[a mean-field microkinetic model on optB88-vdW//rev-vdW-DF2 (worse than guessing on published processes)] Ru(C6H6)(CHD)/O2/H2 thermal ALD process for Ru on Ru(0001), doses: 10 Pa for 2 s then 100 Pa for 10 s then 100 Pa for 10 s, with 5 s purges, chd: 1,3-cyclohexadiene (remark: this model missed its lab check; depends on steps whose barriers are unknown; the model has no sink for the precursor's carbon, so any that stays limits growth; no growth of Ru, with solid RuO2 favoured; that may be false, as this functional puts deposition too far uphill): net areal density of Ru atoms added per cycle at 100 °C = 0.00 atoms/nm²